DFT results

1. I (iodine) (P2/c), neutral H_i defect, 32-atom simulation cell, with respect to the elemental phases: r²SCAN+D3(BJ) (remark: doubtful: it includes the strain energy of another functional's geometry) E_form 0.79 eV